Simulation summary

Task: estimate the DFT-r2SCAN result for a F–F defect pair (F_O–F_O) in cubic scandia (charge 0, atom: Sc with 4 O at 2.06 to 2.19 Å and 2 F at 2.06 to 2.66 Å, 2.0 Å from the defect).
Answer: Sc Bader charge q (ground state) 1.83 e and Δq_Bader(Sc) relative to the pristine bulk -0.24 e

Task: estimate the DFT-r2SCAN result for Sc migration by the vacancy mechanism in NbN [P-6m2] (on Nb's site, paired with a vacancy of Nb).
Answer: Bader charge of Sc in the lowest-energy configuration 1.68 e, magnetic moment of Sc in the lowest-energy state 0 μ_B, ΔV_rel (ground state) -4.1 Å³, shortest Sc–N interatomic distance in the most stable configuration 2.22 Å and shortest Sc–Nb interatomic distance in the most stable configuration 2.85 Å

Q: What does DFT-r2SCAN give for Sc at the Si position in titanium disilicide (TiSi2) [No. 63] (energetically preferred site among the inequivalent ones)?
A: The Sc Bader charge is 1.22 e, the atomic magnetic moment of scandium is 0 μ_B, the trace of the relaxation volume tensor is 11.5 Å³, the nearest Sc–Si separation is 2.66 Å and the nearest Sc–Ti separation is 2.70 Å.